Computed values

r2SCAN+U+rVV10 predicts that tetragonal WOI3 (No. 136) has a cell volume per atom of 30.5 A^3/atom. r2SCAN predicts that Fe5RhPt4 (Pmmm) has a closest Fe–Rh contact distance of 2.62 angstrom and a closest Fe–Pt contact distance of 2.65 angstrom. r2SCAN+rVV10 predicts that trigonal CaInPuBr6 (No. 163) has a magnetization of 0.18 T. r2SCAN+rVV10 gives triclinic C12H20N6O2 (No. 2) a B/G of 2.16, a longitudinal speed of sound of 3.78 km/s, a S-wave velocity V_S of 2.02 km/s, an average sound velocity of 2.26 km/s, a Θ_D of 335 K and a lower limit of lattice thermal conductivity of 1.1 W/(m·K). r2SCAN+U gives triclinic SrV(BO3)2 (No. 2) an antiferromagnetic transition temperature of 5.3 K, a mean-field transition temperature T_MF of 9.4 K, a paramagnetic Curie–Weiss temperature of -1.8 K, a magnon band width of 6.8 meV, a maximum magnon velocity of 2.5 km/s and a slowest spin-wave velocity v_sw of 0.67 km/s. r2SCAN gives tetragonal V2WSi2 (No. 127) a V-3d N(E_F) per eV per V atom of 1.07, a W-5d N(E_F) per eV per W atom of 0.99 and a Si-3p N(E_F) per eV per Si atom of 0.062. r2SCAN+U+rVV10 predicts that hexagonal Cs3Cr2Cl9 (No. 194) has an energy separation to the next valence band of the same spin of 0.00 eV. r2SCAN shifted to the HSE06 gap gives tetragonal Ba3GeO5 (No. 140) a direct-transition absorption onset at α = 1 × 10⁴ cm⁻¹ of 5.26 eV, a theoretical optical absorption onset relative to E_g of 0.70 eV, a direct-transition absorption onset at α = 10 × 10⁴ cm⁻¹ of 6.27 eV, a direct optical absorption coefficient α at λ = 589 nm of 0.00 per μm and a theoretical maximum power conversion efficiency of a 0.5 μm thick solar cell from direct absorption of 0.0 %. r2SCAN+U+rVV10 shifted to the HSE06 gap predicts that trigonal RbAgMoCl6 (No. 149) has a theoretical optical absorption onset relative to E_g of 0.17 eV, a direct-transition absorption onset at α = 10 × 10⁴ cm⁻¹ of 1.40 eV, a direct optical absorption coefficient α at λ = 589 nm of 1.3 per μm and a theoretical maximum power conversion efficiency of a 0.5 μm thick solar cell from direct absorption of 22.7 %. r2SCAN predicts that monoclinic Sc6HfZr2 (No. 12) has a Sc spin moment magnitude (with SOC) of 0.28 Bohr magnetons and a net μ_spin (SOC) of 2.87 μB per formula unit. r2SCAN predicts that monoclinic Ba2Cu2Sn (No. 15) has an average partial charge on barium by Bader partitioning of 1.13 e, an average partial charge on copper by Bader partitioning of -0.56 e and an average partial charge on tin by Bader partitioning of -1.14 e. r2SCAN gives monoclinic Ni3Pd2Se8 (No. 12) a Drude plasma energy ħΩ_p of 2.63 eV, a r.m.s. Fermi speed of 3.32 ×10⁵ m/s, a resistivity–mean free path product (ρλ) of 25.9 ×10⁻¹⁶ Ω m², a minimum plasma frequency of 2.20 eV, a plasma frequency along the direction where it is highest of 3.00 eV and a resistivity–mean free path product along the best axis of 21.1 ×10⁻¹⁶ Ω m². HSE06 predicts that monoclinic AcUS4 (No. 15) has a theoretical direct gap E_g^dir of 2.36 eV. r2SCAN predicts that rhombohedral Lu3Pd4 (No. 148) has a cell volume per atom of 19.3 A^3/atom. r2SCAN+rVV10 gives cubic Ca4P2Te (No. 227) a bulk modulus B_0 of 39 GPa. r2SCAN+rVV10 predicts that orthorhombic Y3ScSb4 (No. 65) has an occupied Sb 5p band center relative to the Fermi level of -2.32 eV. r2SCAN gives rhombohedral Ba6IrPd2Au (No. 146) a bulk resistivity times mean free path along the axis where the product is largest of 51.0 ×10⁻¹⁶ Ω m² and a spin polarization of the current of -20 %. r2SCAN predicts that orthorhombic Ti2Ni3Al (No. 65) has a Ti-3d N(E_F) per eV per Ti atom of 0.90, a Ni-3d N(E_F) per eV per Ni atom of 0.44 and an Al-3p N(E_F) per eV per Al atom of 0.20. r2SCAN+rVV10 gives NO3Br (P212121) a bulk modulus B_0 of 15 GPa. r2SCAN predicts that orthorhombic Sc2ZrGa4 (No. 71) has an average partial charge on scandium by Bader partitioning of 1.46 e, an average partial charge on zirconium by Bader partitioning of 1.45 e and an average partial charge on gallium by Bader partitioning of -1.09 e. r2SCAN + spin-orbit coupling predicts that orthorhombic C16H14O2 (No. 18) has a spin-orbit-induced spin splitting in the valence band of 0.00 meV and a conduction-band spin splitting of 0.00 meV. r2SCAN predicts that Sc6CrSb2 (P-62m) has a colour parameter L* of 71, an a* (CIELAB colour) of 0.00, a b* of 4 and a C* (CIELAB color) of 4. r2SCAN predicts that monoclinic AgScS2 (No. 12) has an Ag-site V_zz of 11.9 ×10²¹ V/m², an Ag quadrupolar asymmetry parameter η_Q of 0.80, a Sc-site V_zz of 0.23 ×10²¹ V/m², a Sc quadrupolar asymmetry parameter η_Q of 0.50, a Sc quadrupolar coupling magnitude of 1.23 MHz and a highest Sc NQR frequency of 0.257 MHz. r2SCAN+rVV10 gives orthorhombic Rb2NaZnBi2 (No. 72) a magnetization M of 0.11 μ_B/atom.